A15 Ta3Au by r2SCAN (remark: the magnetic order is undecided) -> net magnetic moment μ 0.1 Bohr magnetons per atom
monoclinic Sc2AlN in C2/c by r2SCAN -> net magnetic moment μ 0.0 Bohr magnetons per atom
tetragonal LaAsO4 in I41/a by r2SCAN+rVV10 -> net magnetic moment μ 0.0 Bohr magnetons per atom
La2Pd2Ga in Immm by r2SCAN -> net magnetic moment μ 0.0 Bohr magnetons per atom
Zr2Ni2Pd in P4/mbm by r2SCAN -> net magnetic moment μ 0.0 Bohr magnetons per atom
monoclinic Ni3Bi2Se2 in C2/m by r2SCAN+rVV10 -> net magnetic moment μ 0.0 Bohr magnetons per atom
orthorhombic CaGeO3 perovskite by r2SCAN+U -> net magnetic moment μ 0.0 Bohr magnetons per atom
tetragonal Sr3GeO5 in I4cm by r2SCAN -> net magnetic moment μ 0.0 Bohr magnetons per atom
cubic Tb32CdPo31 in Pm-3m by r2SCAN+rVV10 (remark: 4f moments left out) -> net magnetic moment μ 0.0 Bohr magnetons per atom
monoclinic ScZr5N4 in C2/m by r2SCAN -> net magnetic moment μ 0.0 Bohr magnetons per atom
tetragonal Ag3Cd in I4/mmm by r2SCAN -> net magnetic moment μ 0.0 Bohr magnetons per atom
Cu16Zn7GeSi8S32 in Cm by r2SCANh -> net magnetic moment μ 0.0 Bohr magnetons per atom
K4Hf5O12 in P-3m1 by r2SCAN -> net magnetic moment μ 0.0 Bohr magnetons per atom
triclinic Hf12Sn3NbO32 in P1 by r2SCAN (remark: the magnetic order is undecided) -> net magnetic moment μ 0.0 Bohr magnetons per atom
Mg8HgCd23Se32 in P-42m by HSEsol -> net magnetic moment μ 0.0 Bohr magnetons per atom
rhombohedral As3Te4 in R-3m by r2SCAN+rVV10 -> net magnetic moment μ 0.0 Bohr magnetons per atom
RbBa4Sb3O in I4/mcm by r2SCAN+rVV10 -> net magnetic moment μ 0.0 Bohr magnetons per atom
tetragonal Co2B in I4/mcm by r2SCAN+rVV10 -> net magnetic moment μ 0.9 Bohr magnetons per atom; vs expt.: saturation moment per atom = 0.507 μB (printed per 3d atom)
triclinic YAl7V24O72 in P-1 by r2SCAN -> net magnetic moment μ 0.0 Bohr magnetons per atom
AgHg8Zn7O16 in P-1 by r2SCANh -> net magnetic moment μ 0.0 Bohr magnetons per atom
chalcopyrite CdSnP2 in I-42d by HSE06 -> net magnetic moment μ 0.0 Bohr magnetons per atom
CdZn4Te5 in P3m1 by r2SCAN -> net magnetic moment μ 0.0 Bohr magnetons per atom
Cu2ZnGeTe4 in I-42m by r2SCAN+rVV10 -> net magnetic moment μ 0.0 Bohr magnetons per atom
orthorhombic Bi2SeS2 in Pnma by r2SCAN -> net magnetic moment μ 0.0 Bohr magnetons per atom